## amorphous InGaZnO4 (cooled at 270 K/ps), O atom (bonded to 1 In, 1 Ga and 2 Zn; 3.72 Å from the defect) at interstitial H (charge -1; as a hydroxyl; nearest metals Ga at 2.5 Å, Ga at 2.6 Å, Zn at 2.6 Å, In at 2.7 Å and Ga at 2.8 Å)
DFT-r2SCAN results
remark: not checked against measurements; a learned potential made the glass; it may ionize in a larger cell; metals trap two of the electrons, and in HSE06 such forms are almost never as stable as charge +1; includes a lasting rearrangement of the glass; without the cell's charged background, about 0.2 eV higher per unit of positive charge; with the core hole its sign may differ
initial-state oxygen 1s core-electron binding energy minus its mean value in the film without defects: 0.36 eV
O 1s binding energy shift in the initial-state approximation, relative to the same atom without the defect: -0.20 eV

## bare Ru(0001) slab, reaction [I]* + Ru(EtCp)2 → EtCp* + [I]Ru(EtCp) (Ru(EtCp)2 = bis(ethylcyclopentadienyl)ruthenium) at a full inhibitor layer of iodoethane (bound by EtI → C2H4* + I* + ½ H2; 2.5 per nm²), 10 Pa gas pressure, 1.57 nm² cell
transition-state theory on r²SCAN+rVV10 results
remark: not checked against measurements; from a constrained structure, not a true saddle; with estimated vibrations
log10 A (s⁻¹), reaction from the adsorbed state, 250 °C: 12.8
base-10 logarithm of the unimolecular rate constant from the adsorbed state in s⁻¹ at 250 °C: -15.1

## amorphous In-Ga-Zn oxide (In:Ga:Zn = 1:3:2), O atom (bonded to 1 In, 1 Ga and 1 Zn at 1.86 to 2.03 Å), defect-free, quenched sample 1
HSE06 on r²SCAN geometries results
remark: such values missed their lab check; a learned potential made the glass
¹⁷O NMR quadrupolar coupling parameter C_Q: 6.13 MHz

## hydrogen-covered 2×1 silicon (001) surface, band of the rock of GeH2 bonded to two Si (one mode per cell) at the reacting site before the step H* + H* → H2(g) (with one atom from each of two neighbouring top atoms that aren't dimerised (GeH-H and GeH-H); each site atom also has an outer H), 2.4 nm² per periodic cell
DFT-PBEsol results
remark: less sure, as it couples to atoms that were held
ν̃_harm: 348 cm^-1

## gas-phase ion-pair formation e⁻ + PPhCl2 → PCl2⁻ + Ph⁺ + e⁻
r²SCAN-D4//ωB97X-D3(BJ) results
remark: not checked against measurements
Eth (thermochemical, 0 K): 9.93 eV

## amorphous Ga-Zn oxide (Ga:Zn = 1:2), Ga atom (neighbours O at 1.79, 1.81 and 1.83 Å; nearest metal Zn at 3.04 Å; 1.88 Å from the defect) at an O vacancy (charge +1; the missing O was bonded to 1 Ga and 2 Zn; nearest metals Zn at 1.7 Å, Ga at 1.9 Å, Zn at 2.5 Å, Zn at 3.4 Å and Zn at 3.4 Å)
DFT-r2SCAN results
remark: not checked against measurements; a learned potential made the glass; this method's Ga and In couplings were 30 to 70% too small in two measured radicals; the isotropic part lacks core polarization; this form is never the stable one in HSE06
isotropic ⁶⁹Ga hyperfine interaction A_iso: 506 MHz
principal ⁶⁹Ga hyperfine coupling constant of smallest magnitude: 456 MHz
principal ⁶⁹Ga hyperfine coupling constant of intermediate magnitude: 458 MHz
⁶⁹Ga hyperfine coupling Azz (largest-magnitude principal value): 602 MHz

## 4H-SiC, vacancy-mediated Te diffusion on the Si sublattice, path: the lowest for long-range travel within one plane, charge -2
DFT-PBEsol results
remark: not checked against measurements
migration energy: 4.76 eV
pressure derivative of the migration barrier, dE_m/dP: 6.7 Å^3
rate of change of the diffusion barrier with equibiaxial tensile strain in the (001) plane: -236 meV/%
smallest signed change in migration barrier per unit tensile strain over all orientations, uniaxial stress along [100]: -144 meV/%
maximum strain derivative of the migration barrier over orientations, uniaxial stress along [100] (tensile strain positive): -29 meV/%

## Al₃Ni (Pnma), r2SCAN-relaxed structure, c < a < b
DFT-r2SCAN results
ballistic-limit conductance per cross-sectional area, current crossing the (111) plane: 0.487 ×10¹⁵ S/m²

## amorphous SiO₂ with 4.1 OH per 100 Å² of surface, Mo(CO)6 adsorbed on a full inhibitor layer of benzotriazole (bound by benzotriazole + OH* → C6H4N3* + H2O; 2.1 per nm²), in-plane cell area 1.45 nm²
transition-state theory on r²SCAN+rVV10 results
remark: not checked against measurements; one patch of a glass that a learned potential made; the slab has a lower form; with estimated vibrations
Arrhenius parameter Ea of molecular desorption at 250 °C: 0.58 eV
log10 of the pre-exponential for desorption of the adsorbed molecule without reaction, in s⁻¹, at 250 °C: 16.4
log10 k_des (k_des in s⁻¹) for desorption of the intact molecule at 150 °C: 9.5
log10 k_des (k_des in s⁻¹) for desorption of the intact molecule at 250 °C: 10.9
log10 k_des (k_des in s⁻¹) for desorption of the intact molecule at 350 °C: 11.7

## Si₀.₅Ge₀.₅(100)(2×1) at 1 ML Cl coverage (one Cl on each dimer atom), reaction Cl* + B2H6 → H* + B2H5Cl, 10 Pa gas pressure, 1.22 nm² cell
transition-state theory on HSE06-D3(BJ)//r²SCAN+rVV10 results
remark: r2SCAN+rVV10 missed its lab check on sticking probabilities; a lower path may exist; one random arrangement of the alloy
Arrhenius activation energy for reaction from the adsorbed state (250 °C): 1.65 eV
base-10 logarithm of the unimolecular rate constant from the adsorbed state in s⁻¹ at 250 °C: -4.8
common logarithm of the rate coefficient for the reverse process (per second) at 250 °C: 0.4
log10 of the reactive uptake coefficient at 250 °C: -18.0

## fluorinated wurtzite ZnO(10-10), with 11.9 F per nm², reaction ZnBr* + F* + SiBr4(g) → ZnBr2* + SiFBr3(g) at a top Zn atom (originally bonded to 4 F and 1 O), 1.34 nm² cell
ωB97M-V//r²SCAN+rVV10 results
remark: not checked against measurements; a state may be metastable; the surface is metastable, as it has a lower form
energy change on ligand uptake: -1.08 eV

## a single Mo adatom on Ta(110) with Mg in a quarter of its top layer
r²SCAN+rVV10 results
remark: the adatom is metastable, as it's lower once it enters or rearranges the surface; the added element's arrangement is assumed
energy change when the adatom swaps with a surface atom: -2.210 eV

## unsupported (001) nanosheet comprising 3 cationic layers of t-HfO₂ (P42/nmc), pristine surface, fixed symmetry, indexed using lattice parameters 3.6, 3.6 and 5.2 Å
one-shot HSE06 on r²SCAN+rVV10 orbitals and geometries results
remark: not checked against measurements
parent bulk phase energy with the monoclinic (P21/c) bulk set to zero: 155.5 meV per cation

## rutile TiO2 (P42/mnm), interstitial H next to interstitial H, charge +2
DFT-r2SCAN results
remark: such values missed their lab check
initial-state shift in O 1s core-electron binding energy (ΔCEBE) from its perfect-crystal value, for a single atom 5.0 Å from the defect center: 0.18 eV
initial-state shift in O 1s core-electron binding energy (ΔCEBE) from its perfect-crystal value, for a single atom 5.8 Å from the defect center: 0.18 eV

## p(2×1)-O/Mo(110) (0.5 ML, threefold hollow), Ru atom (in C8H10O2Ru; bonded to 6 C, and to O and 2 Mo of the surface) of reacted tricarbonyl(2,3-dimethylbutadiene)ruthenium (split into C8H10O2Ru (on Mo and O) and CO (on Mo)), 0.89 nm⁻² coverage
r²SCAN+rVV10 results
remark: other products may be lower
distance from Ru to its nearest bonded C neighbour: 1.86 angstrom
maximum Ru–C bond length: 2.39 angstrom
adsorbate–surface Ru–O bond length: 2.16 angstrom
shortest Ru–Mo bond length to the surface: 2.66 angstrom
largest Ru(adsorbate)–Mo(surface) bond distance: 3.16 angstrom
z coordinate relative to the highest non-hydrogen atom of the slab without adsorbate: 1.4 angstrom

## ZnO (space group P63mc) with 2.08% Zr occupancy of the Zn sites (8.8×10²⁰ Zr atoms per cm³), periodic dopants in the neutral charge state, lattice vectors of the r2SCAN-relaxed undoped host, spin-orbit effects omitted
LAK on r²SCAN geometries results
remark: not checked against measurements
EF − EC (undoped host with the same number of electrons in jellium): 1.442 eV

## single gas-phase pair of neutral Zn and Au atoms, lowest-energy electronic solution found, vs. two non-interacting atoms
scalar-relativistic Hartree-Fock results
remark: not checked against measurements
interaction energy at a separation of 0.8 Å: 485.7 eV
interaction energy at a separation of 0.9 Å: 298.7 eV
interaction energy at a separation of 1 Å: 188.9 eV
interaction energy at a separation of 1.1 Å: 122.2 eV
interaction energy at a separation of 1.2 Å: 78.82 eV
interaction energy at a separation of 1.3 Å: 50.42 eV

## amorphous-phase In₂O₃, O atom (bonded to 4 In at 2.15 to 2.17 Å), pristine, quenched model 4
r²SCAN with semicore states results
remark: such values missed their lab check; a learned potential made the glass
¹⁷O NMR quadrupolar coupling parameter C_Q: -1.97 MHz

## bare TiN(100) vs. a-SiO₂, σ(OH) = 4.1 nm⁻², initial uptake of (1-ethyl-1,4-cyclohexadiene)(ethylbenzene)ruthenium after the inhibitor (dimethylamino)trimethylsilane (100 Pa; a full layer wherever it stays), at 10 Pa precursor
transition-state theory on rev-vdW-DF2//r²SCAN+rVV10 (no better than guessing on published processes) results
remark: this method missed its lab check on sticking probabilities; first steps on ideal surfaces, not a film's selectivity; one patch of a glass that a learned potential made; the limits are for a further step that takes 1 s or no time; the reference surface relaxed to a lower form; the slab has a lower form; this approach missed its lab check on selectivity; uptake on SiO2 is rough; uptake on TiN(100) may be too low
log₁₀ of uptake rate on TiN(100) over SiO₂ (lower limit, 150 °C): 36.1
log₁₀ of uptake rate on TiN(100) over SiO₂ (lower limit, 250 °C): 29.4
upper limit of the common logarithm of the ratio of the uptake rate on the (100) surface of TiN to that on SiO₂ at 150 °C: 40.4
upper limit of the common logarithm of the ratio of the uptake rate on the (100) surface of TiN to that on SiO₂ at 250 °C: 32.8

## acidic Ge–O hydrolysis (cluster: GeCl₂(OH)-OGeH₃, model for: GeO₂, etchant: aq. H₃O⁺), 3 additional explicit H₂O, etchant at 1 mol L⁻¹, associative reaction path
r²SCAN-D4/SMD//B3LYP-D4 results
remark: this method missed its lab check
relative Gibbs energy of the post-reaction complex (25 °C, separated reactants as zero): 32.6 kJ mol⁻¹

## NH3 adsorbed on GaN(10-10), with one NH2 on each top Ga and one H on each top N, coverage 1.01 per nm², intact
r²SCAN+rVV10 results
closest H···N hydrogen-bonding contact from adsorbate N-H to the acceptor N: 2.18 angstrom
largest change in d(N–H) from the free to the adsorbed molecule: 0.010 angstrom

## cleavage of the Si–O bond in Si(CH₃)₃-OSiH₃, a molecular model of low-k organosilicate glass, by the HF₂⁻ ion in water, 3 additional explicit H₂O, etchant at 1 mol L⁻¹, associative reaction path
ωB97M-V/C-PCM//B3LYP-D4 results
remark: this method missed its lab check; in ωB97M-V/SMD it lies below a neighboring minimum, so is no barrier from that side
G(TS2) − G(separated reactants) for Si–O bond breaking with H transfer at 25 °C: 84.5 kJ mol⁻¹

## hydroxylated rutile SnO2(110), with 4.7 terminal OH and 4.7 bridging OH per nm², reaction O-H* + SiMe3(NMe2) → O-SiMe3* + HNMe2 (SiMe3(NMe2) = (dimethylamino)trimethylsilane), in-plane cell area 1.29 nm²
HSE06-D3(BJ)//r²SCAN+rVV10 results
remark: r2SCAN+rVV10 missed its lab check on barriers; a lower path may exist; sensitive to the slab's thickness
apparent barrier (transition state vs. separated reactants): -0.10 eV
largest barrier from any local minimum along the path: 0.84 eV

## Pt (111) surface, no adsorbates, etch step HF(g) → F (on 1 Pt) + H (on 1 Pt) (HF breaking its H-F bond), 1.07 nm² slab cell
RPBE//r²SCAN+rVV10 results
remark: not checked against measurements; its electronic state is in doubt
intrinsic activation energy (relative to the adsorbed reactant): 0.98 eV
energy of the transition state relative to the isolated reactants: 1.02 eV
reverse reaction barrier: 0.28 eV
Ea,overall (largest rise from any state to a later one): 1.02 eV